Computed values

formula  space group  theory  result
HgBaLiF₆  P312  r²SCAN  Ba 5p orbital occupancy per atom 5.9; band center ε_5p − EF of occupied Ba states -9.75 eV; Hg 5d orbital occupancy per atom 9.6; band center ε_5d − EF of occupied Hg states -5.00 eV; F 2p orbital occupancy per atom 5.7; band center ε_2p − EF of occupied F states -2.44 eV
Al₄Pd₃MgLa₂  P-4m2  r²SCAN  La 5d orbital occupancy per atom 2.2; band center ε_5d − EF of occupied La states -2.03 eV; La 4f orbital occupancy per atom 0.1; band center ε_4f − EF of occupied La states -1.59 eV; Pd 4d orbital occupancy per atom 9.3; band center ε_4d − EF of occupied Pd states -3.45 eV
IrNiAs₆  C2/m  r²SCAN  As 4p orbital occupancy per atom 3.3; band center ε_4p − EF of occupied As states -4.36 eV
CeCl2F  C2/c  r2SCAN+U  Ce 5d orbital occupancy per atom 1.1; band center ε_5d − E_VBM of occupied Ce states -4.33 eV; Ce 4f orbital occupancy per atom 1.2; band center ε_4f − E_VBM of occupied Ce states -0.22 eV; Cl 3p orbital occupancy per atom 5.4; band center ε_3p − E_VBM of occupied Cl states -3.03 eV
PtPd₄Mg  Cmmm  r²SCAN  Pd 4d orbital occupancy per atom 9.4; band center ε_4d − EF of occupied Pd states -2.63 eV; Pt 5d orbital occupancy per atom 9.1; band center ε_5d − EF of occupied Pt states -2.96 eV
Ga₂Au₆Sr  C2/m  r²SCAN  Au 5d orbital occupancy per atom 9.7; band center ε_5d − EF of occupied Au states -4.59 eV; Ga 4s orbital occupancy per atom 1.4; band center ε_4s − EF of occupied Ga states -6.63 eV; Ga 4p orbital occupancy per atom 2.4; band center ε_4p − EF of occupied Ga states -3.97 eV
ordered CuGa₀.₇₅Al₀.₂₅Se₂  P1  r²SCAN  Se 4p orbital occupancy per atom 4.6; band center ε_4p − E_VBM of occupied Se states -3.89 eV
Ca4C3S  P1  r²SCAN  C 2p orbital occupancy per atom 3.5; S 3p orbital occupancy per atom 5.4; band center ε_3p − EF of occupied S states -4.50 eV
Ca3Zn2Sb4  C2/m  r2SCAN+rVV10  Zn 3d orbital occupancy per atom 10; band center ε_3d − EF of occupied Zn states -7.49 eV; Sb 5s orbital occupancy per atom 1.8; band center ε_5s − EF of occupied Sb states -9.33 eV; Sb 5p orbital occupancy per atom 4.5; band center ε_5p − EF of occupied Sb states -2.44 eV
Os₂ThSi₂  I4/mmm  r²SCAN  Si 3p orbital occupancy per atom 2.7; band center ε_3p − EF of occupied Si states -4.00 eV
DyPtSb  F-43m  r²SCAN  Sb 5p orbital occupancy per atom 3.6; band center ε_5p − E_VBM of occupied Sb states -3.49 eV
Zn₆Au₃Y₂  P-62m  r²SCAN  Y 4d orbital occupancy per atom 2.3; band center ε_4d − EF of occupied Y states -2.58 eV; Au 5d orbital occupancy per atom 9.7; band center ε_5d − EF of occupied Au states -5.20 eV; Zn 3d orbital occupancy per atom 10; band center ε_3d − EF of occupied Zn states -7.55 eV
Eu₂TeF₂  I4/mmm  r²SCAN  Te 5p orbital occupancy per atom 4.6; band center ε_5p − E_VBM of occupied Te states -3.23 eV; F 2p orbital occupancy per atom 5.5; band center ε_2p − E_VBM of occupied F states -7.62 eV
C₁₄H₂₀O₂  P-1  r2SCAN+rVV10  C 2p orbital occupancy per atom 2.9; band center ε_2p − E_VBM of occupied C states -4.12 eV; H 1s orbital occupancy per atom 0.7; band center ε_1s − E_VBM of occupied H states -4.59 eV; O 2p orbital occupancy per atom 4.7; band center ε_2p − E_VBM of occupied O states -3.81 eV
InNiZr  P-62m  r²SCAN  In 5p orbital occupancy per atom 2.5; band center ε_5p − EF of occupied In states -2.94 eV
Ce3FeAlS7  P63  r²SCAN  Ce 5d orbital occupancy per atom 1.7; Ce 4f orbital occupancy per atom 1.2; band center ε_4f − E_VBM of occupied Ce states -0.35 eV; Fe 3d orbital occupancy per atom 6.4; band center ε_3d − E_VBM of occupied Fe states -3.43 eV; Al 3p orbital occupancy per atom 1.6
EuLaNaH₆  P3  r²SCAN  La 5d orbital occupancy per atom 1.9; band center ε_5d − E_VBM of occupied La states -4.04 eV; La 4f orbital occupancy per atom 0.2; band center ε_4f − E_VBM of occupied La states -3.63 eV; Eu 5d orbital occupancy per atom 1.5; band center ε_5d − E_VBM of occupied Eu states -3.88 eV
V₂CrSr₃O₉  P-3m1  r2SCAN+U  Cr 3d orbital occupancy per atom 4.1; band center ε_3d − EF of occupied Cr states -3.42 eV; V 3d orbital occupancy per atom 2.9; band center ε_3d − EF of occupied V states -4.89 eV; O 2p orbital occupancy per atom 5.0; band center ε_2p − EF of occupied O states -4.16 eV
TiCuGaSi  P4/nmm  r²SCAN  Ga 4p orbital occupancy per atom 2.2; band center ε_4p − EF of occupied Ga states -3.74 eV; Si 3p orbital occupancy per atom 3.1; band center ε_3p − EF of occupied Si states -3.53 eV
VCaO₃  C2/c  r2SCAN+U  V 3d orbital occupancy per atom 3.0; band center ε_3d − E_VBM of occupied V states -3.83 eV; O 2p orbital occupancy per atom 5.1; band center ε_2p − E_VBM of occupied O states -3.75 eV
AgPdYSi₂  I-4m2  r²SCAN  Y 4d orbital occupancy per atom 2.1; band center ε_4d − EF of occupied Y states -2.62 eV; Pd 4d orbital occupancy per atom 9.3; band center ε_4d − EF of occupied Pd states -3.63 eV; Ag 4d orbital occupancy per atom 9.7; band center ε_4d − EF of occupied Ag states -5.85 eV
In₂HgCs₂Br₆  P-1  r2SCAN+rVV10  In 5p orbital occupancy per atom 1.5; Br 4p orbital occupancy per atom 5.5; band center ε_4p − E_VBM of occupied Br states -1.73 eV
Sc₁₁Y  P6/mmm  r²SCAN  Y 4d orbital occupancy per atom 2.1; band center ε_4d − EF of occupied Y states -1.05 eV; Sc 3d orbital occupancy per atom 1.8; band center ε_3d − EF of occupied Sc states -0.85 eV
YTl₅Br₈  P1  r2SCAN+rVV10  Tl 6s orbital occupancy per atom 1.9; band center ε_6s − E_VBM of occupied Tl states -3.65 eV; Tl 6p orbital occupancy per atom 0.8; Y 4d orbital occupancy per atom 1.6; Br 4p orbital occupancy per atom 5.4; band center ε_4p − E_VBM of occupied Br states -1.93 eV